1. diamond-cubic Ge [Fd-3m], Ga on Ge's site next to N on Ge's site, at the measured lattice, charge -1, spin 1/2, about C3v symmetry, nucleus: Ge with 4 Ge at 2.45 to 2.46 Å, 9.67 Å from the atom with the most spin, mean of 3 alike: DD-PBE0 on HSE06 geometries (remark: the cell is far too small for this state; sensitive to the k-mesh; rough, as it's sensitive to the k-mesh; the isotropic part lacks core polarization) isotropic hyperfine coupling A_iso of the ⁷³Ge nucleus -7.54 MHz, b(⁷³Ge) (hyperfine tensor with A∥ = a + 2b) -0.16 MHz
2. rutile GeO2 [P42/mnm], Fe on Ge's site, charge +1, spin 3/2, about D2h symmetry, nucleus: Ge with 6 O at 1.87 to 1.97 Å, 3.47 Å from the atom with the most spin, mean of 4 alike: DD-PBE0 on HSE06 geometries (remark: the isotropic part lacks core polarization) isotropic hyperfine coupling A_iso of the ⁷³Ge nucleus -0.73 MHz, b(⁷³Ge) (hyperfine tensor with A∥ = a + 2b) -0.08 MHz
3. 4H-SiC [P63mc], B on Si's site next to Ge on Si's site, 4H polytype, charge 0, spin 1/2, on the hexagonal site of Si and the hexagonal site of Si, about C1 symmetry, nucleus: Ge with 4 C at 1.96 to 1.98 Å, part of the defect, 3.66 Å from the atom with the most spin: DD-PBE0 on HSE06 geometries (remark: the isotropic part lacks core polarization) isotropic hyperfine coupling A_iso of the ⁷³Ge nucleus 0.87 MHz, b(⁷³Ge) (hyperfine tensor with A∥ = a + 2b) -0.07 MHz
4. bixbyite indium sesquioxide, Zn_{In}–Ge_{In}, charge +1, spin 1/2, on the In site with 6 O at a mean 2.18 Å and the In site with 6 O at a mean 2.19 Å, about C1 symmetry, nucleus: Ge with 6 O at 1.89 to 1.98 Å, part of the defect, 5.23 Å from the atom with the most spin: HSE06 hybrid DFT (remark: a lower, rearranged state exists; the isotropic part lacks core polarization) isotropic hyperfine coupling A_iso of the ⁷³Ge nucleus 0.21 MHz, b(⁷³Ge) (hyperfine tensor with A∥ = a + 2b) -0.02 MHz
5. monoclinic ZrO2 [P21/c], Ge on Zr's site next to Si on Zr's site, charge +1, spin 1/2, about C1 symmetry, nucleus: Ge with 5 O at 1.80 to 1.93 Å, part of the defect, 4.77 Å from the atom with the most spin: DD-PBE0 on HSE06 geometries (remark: the isotropic part lacks core polarization) isotropic hyperfine coupling A_iso of the ⁷³Ge nucleus 0.11 MHz, b(⁷³Ge) (hyperfine tensor with A∥ = a + 2b) -0.04 MHz
6. zinc-blende SiGe [F-43m], Sn on Ge's site next to a vacancy of Si, an ordered alloy, charge 0, spin 1, about C3v symmetry, nucleus: Ge with 3 Si at 2.40 to 2.45 Å, with the most spin, mean of 3 alike: HSE06 hybrid DFT (remark: the ground state is unsure; probably depends on the cell's size; the isotropic part lacks core polarization) isotropic hyperfine coupling A_iso of the ⁷³Ge nucleus -52.4 MHz, b(⁷³Ge) (hyperfine tensor with A∥ = a + 2b) -6.64 MHz
7. alpha-quartz silicon dioxide [No. 154], Cu_{i}–Ge_{Si}, charge +2, spin 1/2, about C1 symmetry, nucleus: Ge with 4 O at 1.68 to 1.81 Å, part of the defect, 2.84 Å from the atom with the most spin: DD-PBE0 on HSE06 geometries (remark: the isotropic part lacks core polarization) isotropic hyperfine coupling A_iso of the ⁷³Ge nucleus 1.54 MHz, b(⁷³Ge) (hyperfine tensor with A∥ = a + 2b) 0.06 MHz